First-principles data

At the RPBE level, a pseudomorphic Hf film on W(100) (remark: the same calculation in r2SCAN+rVV10 missed its lab check on wetting) shows an energy per atom to add monolayer 1 from the unstrained bulk metal (negative if it wets) of -1.45 eV, an energy per atom to add monolayer 2 from the unstrained bulk metal of 0.16 eV, an energy per atom to add monolayer 3 from the unstrained bulk metal of 0.10 eV, a change in surface energy from the first monolayer, against the bulk metal of -2.28 J/m² and a binding energy per atom of the first monolayer against free atoms (positive if bound) of 7.35 eV.

According to scalar-relativistic MP2, an isolated pair of neutral Fe atoms (lowest electronic state found, relative to the separate atoms) (remark: not checked against measurements; less sure, as one determinant describes the pair poorly) has an interaction energy (1.8 Å apart) of -0.577 eV and an interaction energy (2 Å apart) of 0.801 eV.

At the ωB97M-V//r2SCAN+rVV10 level, the reaction Zn(TMEDA)* + 2 F* → Zn vacancy + ZnF2(TMEDA)(g) (TMEDA = tetramethylethylenediamine) at a top Zn atom (originally bonded to 4 F and 1 O) on fluorinated wurtzite ZnO (10$\bar{1}$0) surface with an F coverage of 11.9 nm⁻² (1.34 nm² surface cell) (remark: not checked against measurements; a state may be metastable; the surface is metastable, as it has a lower form) shows a desorption energy of the etch product of 2.96 eV.

At the ωB97M-V/C-PCM//B3LYP-D4 level, aqueous germanium–hydrogen bond oxidation in the Ge(SiH$_{3}$)F$_{2}$–H cluster model of SiGe with H$_{2}$O$_{2}$ as the oxidant (3 extra explicit H2O, [etchant] = 1 M, multistep oxidation pathway) (remark: this method missed its lab check) shows a Gibbs energy of the reactant complex relative to the separated reactants (25 °C) of 16.8 kJ/mol, a Gibbs energy of the intermediate relative to the separated reactants (adduct, 25 °C) of 51.3 kJ/mol and a Gibbs energy of the product complex relative to the separated reactants (25 °C) of -371.0 kJ/mol.

According to HSEsol, a Mg$_\text{Ga}$ center in β-Ga$_{2}$O$_{3}$ in C2/m (ground-state configuration in each charge state) (remark: the supercell may bias an open shell's anisotropy; not checked against measurements) has a slope of the formation energy with tensile biaxial strain in the (001) plane (charge +1, Fermi level at the valence band top) of -151 meV/% and a slope of the formation energy with tensile strain under uniaxial stress along [100] (charge +1, Fermi level at the valence band top) of -60 meV/%.

According to r2SCAN+rVV10, one Sn atom on a perfect, vacancy-free 1T-HfSe$_{2}$ ML sheet (freestanding) (adsorbed state, 48-atom supercell of the sheet) (remark: the spin state depends on the k-mesh) has a highest filled level relative to the vacuum (on the atom's side) of -4.62 eV and a lowest empty level relative to the vacuum (on the atom's side) of -4.55 eV.

At the RPBE level, Cl substituting for Si at the coincidence interface of tetragonal MoSi$_{2}$(110) with N-terminated TiN(111) (area per solute 0.71 nm², supercell with 4:9 surface cells, rotation angle 0.1°, in-plane strains in TiN of 0.9% and 0.6%) (remark: not checked against measurements; an idealized interface, with no sites tried inside the TiN) shows a segregation energy from a substitutional site in bulk MoSi2 (negative if bound) (most stable site) of -2.77 eV.

At the ωB97M-V without VV10//ωB97X-D3(BJ) level, gaseous SnCl(NH2)3 (name: triamidochlorotin) (remark: not checked against measurements) shows a mean static electronic polarizability of 11.8 Å³.